* chalcopyrite MgSiAs$_{2}$, temperature: 300, mass of: Mg, mass: 9.0: Boltzmann equation in r2SCAN+rVV10, with Mg's mass set to 9 off-diagonal share of the phonon thermal conductivity at room temperature from r2SCAN Boltzmann transport with one atomic species assigned a different mass 0.85 %, four-phonon contribution to the total scattering rate of heat-carrying phonons at room temperature with one element's mass modified (BTE, r2SCAN) 10.3 %, κ-weighted median phonon MFP at room temperature with mass substitution on one element (Boltzmann transport, r2SCAN meta-GGA) 143.0 nm, r2SCAN phonon thermal conductivity in the a direction at room temperature from Boltzmann transport theory with one element's mass artificially altered 22.70 W/m-K, b-axis lattice thermal conductivity at room temperature (BTE, r2SCAN) with the atomic mass of one element changed 22.70 W/m-K, c-axis lattice thermal conductivity at room temperature from the Boltzmann transport equation in r2SCAN with the atomic mass of one element altered 24.29 W/m-K
* Y2O2Se in P-3m1, temperature: 300, mass of: Se, mass: 32.1: Boltzmann equation in r2SCAN, with Se's mass set to 32.1 off-diagonal share of the phonon thermal conductivity at room temperature from r2SCAN Boltzmann transport with one atomic species assigned a different mass 0.87 %, four-phonon contribution to the total scattering rate of heat-carrying phonons at room temperature with one element's mass modified (BTE, r2SCAN) 3.3 %, κ-weighted median phonon MFP at room temperature with mass substitution on one element (Boltzmann transport, r2SCAN meta-GGA) 53.8 nm, r2SCAN phonon thermal conductivity in the a direction at room temperature from Boltzmann transport theory with one element's mass artificially altered 15.51 W/m-K, b-axis lattice thermal conductivity at room temperature (BTE, r2SCAN) with the atomic mass of one element changed 15.51 W/m-K, c-axis lattice thermal conductivity at room temperature from the Boltzmann transport equation in r2SCAN with the atomic mass of one element altered 11.46 W/m-K